Ga₄AuIrSc₂ in Amm2, orthorhombic / r2SCAN / ρ × λ (worst axis) 27.9 ×10⁻¹⁶ Ω m²
ordered LaCuSn₀.₅Si₀.₅ in P-6m2, hexagonal / r2SCAN / ρ × λ (worst axis) 209 ×10⁻¹⁶ Ω m²
SnAlAu₂La in P4/nmm, tetragonal / r2SCAN / ρ × λ (worst axis) 21.9 ×10⁻¹⁶ Ω m²
Ga₂Zn₂Co₃ in R-3m, rhombohedral / r2SCAN / ρ × λ (worst axis) 14.3 ×10⁻¹⁶ Ω m²
FeSn (iron monostannide) in Pmma, orthorhombic / r2SCAN / ρ × λ (worst axis) 17.5 ×10⁻¹⁶ Ω m² / transport spin polarization 57 %
Bi₂FeHf₃Sc₃ in P-62m, hexagonal / r2SCAN / ρ × λ (worst axis) 85.7 ×10⁻¹⁶ Ω m² / transport spin polarization 63 %
GaNi₃Mg₂ in R-3m, rhombohedral / r2SCAN / ρ × λ (worst axis) 21.7 ×10⁻¹⁶ Ω m²
Mg7Rh2In2 in Immm / r2SCAN / ρ × λ (worst axis) 19.2 ×10⁻¹⁶ Ω m²